Computed values

[r²SCAN] amorphous InGaZnO4 (cooled at 270 K/ps), Ga atom (bonded to 4 O; 3.46 Å from the defect) at an O vacancy holding one H (charge -1; as H on metal; the missing O was bonded to 2 In and 1 Ga; nearest metals Ga at 1.6 Å, In at 2.1 Å, In at 2.7 Å, Ga at 3.5 Å and Ga at 3.6 Å) (remark: not checked against measurements; a learned potential made the glass; it may ionize in a larger cell; metals trap two of the electrons, and in HSE06 such forms are almost never as stable as charge +1; without the cell's charged background, about 0.2 eV higher per unit of positive charge; with the core hole its sign may differ): Ga 1s BE shift (initial state only) vs. mean Ga BE of the defect-free film = 0.51 eV, Ga 1s BE shift (initial state only, same atom, defective minus pristine) = -0.15 eV
[r²SCAN] amorphous In-Ga-O with In:Ga = 1:5, Ga atom (bonded to 4 O; 3.75 Å from the defect) at an O vacancy holding one H (charge -1; as H on metal; the missing O was bonded to 3 Ga; nearest metals Ga at 1.6 Å, In at 1.8 Å, Ga at 2.1 Å, Ga at 3.1 Å and Ga at 3.4 Å) (remark: not checked against measurements; a learned potential made the glass; metals trap two of the electrons, and in HSE06 such forms are almost never as stable as charge +1; without the cell's charged background, about 0.2 eV higher per unit of positive charge; with the core hole its sign may differ): Ga 1s BE shift (initial state only) vs. mean Ga BE of the defect-free film = -0.30 eV, Ga 1s BE shift (initial state only, same atom, defective minus pristine) = -0.10 eV
[r²SCAN] amorphous Ga-Zn-O with Ga:Zn = 2:1, Ga atom (bonded to 5 O; 2.72 Å from the defect) at interstitial H (charge +1; as a hydroxyl; nearest metals Ga at 2.4 Å, Zn at 2.5 Å, Zn at 2.5 Å, Ga at 2.7 Å and Ga at 2.8 Å) (remark: not checked against measurements; a learned potential made the glass; without the cell's charged background, about 0.2 eV higher per unit of positive charge; with the core hole its sign may differ): Ga 1s BE shift (initial state only) vs. mean Ga BE of the defect-free film = 0.42 eV, Ga 1s BE shift (initial state only, same atom, defective minus pristine) = 0.13 eV
[r²SCAN] amorphous In-Ga-Zn oxide (In:Ga:Zn = 2:1:1), Ga atom (bonded to 5 O; 3.88 Å from the defect) at an O vacancy holding two H (charge +2; as one H on metal and a hydroxyl; the missing O was bonded to 1 In, 1 Ga and 2 Zn; nearest metals In at 1.8 Å, Zn at 2.0 Å, Zn at 2.2 Å, Ga at 2.4 Å and Zn at 3.6 Å) (remark: not checked against measurements; a learned potential made the glass; without the cell's charged background, about 0.2 eV higher per unit of positive charge; with the core hole its sign may differ): Ga 1s BE shift (initial state only) vs. mean Ga BE of the defect-free film = 0.06 eV, Ga 1s BE shift (initial state only, same atom, defective minus pristine) = 0.15 eV
[r²SCAN] amorphous 1:1:2 indium-gallium-zinc oxide, Ga atom (bonded to 5 O; 3.73 Å from the defect) at an O vacancy holding one H (charge -1; as H on metal; the missing O was bonded to 1 In and 2 Zn; nearest metals Zn at 1.6 Å, Zn at 1.9 Å, In at 2.0 Å, Zn at 3.0 Å and Zn at 3.1 Å) (remark: not checked against measurements; a learned potential made the glass; it may ionize in a larger cell; metals trap two of the electrons, and in HSE06 such forms are almost never as stable as charge +1; without the cell's charged background, about 0.2 eV higher per unit of positive charge; with the core hole its sign may differ): Ga 1s BE shift (initial state only) vs. mean Ga BE of the defect-free film = 0.45 eV, Ga 1s BE shift (initial state only, same atom, defective minus pristine) = -0.01 eV
[r²SCAN] amorphous 1:3:6 indium-gallium-zinc oxide, Ga atom (bonded to 4 O; 3.85 Å from the defect) at an O vacancy (charge +2; the missing O was bonded to 1 Ga and 3 Zn; nearest metals Zn at 2.2 Å, Ga at 2.5 Å, Zn at 2.6 Å, Zn at 2.7 Å and Zn at 3.4 Å) (remark: not checked against measurements; a learned potential made the glass; without the cell's charged background, about 0.2 eV higher per unit of positive charge; with the core hole its sign may differ): Ga 1s BE shift (initial state only) vs. mean Ga BE of the defect-free film = 0.59 eV, Ga 1s BE shift (initial state only, same atom, defective minus pristine) = 0.00 eV
[r²SCAN] amorphous In-Ga-O with In:Ga = 1:1, Ga atom (bonded to 4 O; 2.78 Å from the defect) at interstitial H (charge +1; as a hydroxyl; nearest metals In at 2.6 Å, In at 2.7 Å, Ga at 2.8 Å, In at 2.8 Å and Ga at 2.9 Å) (remark: not checked against measurements; a learned potential made the glass; without the cell's charged background, about 0.2 eV higher per unit of positive charge; with the core hole its sign may differ): Ga 1s BE shift (initial state only) vs. mean Ga BE of the defect-free film = 0.71 eV, Ga 1s BE shift (initial state only, same atom, defective minus pristine) = 0.15 eV
[r²SCAN] a-Ga₂O₃, Ga atom (bonded to 6 O; 3.57 Å from the defect) at interstitial H (charge -1; as a hydroxyl; nearest metals Ga at 2.5 Å, Ga at 2.5 Å, Ga at 2.6 Å, Ga at 2.7 Å and Ga at 2.7 Å) (remark: not checked against measurements; a learned potential made the glass; metals trap two of the electrons, and in HSE06 such forms are almost never as stable as charge +1; includes a lasting rearrangement of the glass; without the cell's charged background, about 0.2 eV higher per unit of positive charge; with the core hole its sign may differ): Ga 1s BE shift (initial state only) vs. mean Ga BE of the defect-free film = -0.01 eV, Ga 1s BE shift (initial state only, same atom, defective minus pristine) = 0.12 eV